Q: What does CCSD(T)//PBE0-D3(BJ) give for the gas-phase reaction [GaHMe2]2 → 2 GaHMe2 (remark: not checked against measurements)?
A: The dissociation enthalpy at 298 K is 102.7 kJ/mol.

Q: What does CCSD(T)//PBE0-D3(BJ) give for the gas-phase reaction [InCl2(SMe)]2 → 2 InCl2(SMe) (remark: not checked against measurements)?
A: The dissociation enthalpy at 298 K is 173.6 kJ/mol.

Q: What does ωB97M(2)//PBE0-D3(BJ) give for the gas-phase reaction Al3H3(CH3)6 → 3 AlH(CH3)2 (remark: not checked against measurements)?
A: The dissociation enthalpy at 298 K is 237.5 kJ/mol.

Q: What does ωB97M-V//PBE0-D3(BJ) give for the gas-phase reaction [ZnMeF]2 → 2 ZnMeF (remark: not checked against measurements)?
A: The dissociation enthalpy at 298 K is 113.6 kJ/mol, the Gibbs energy of reaction at 298 K and 1 bar is 78 kJ/mol, the Gibbs energy of reaction at 500 K and 1 bar is 50 kJ/mol and the Gibbs energy of reaction at 700 K and 1 bar is 22 kJ/mol.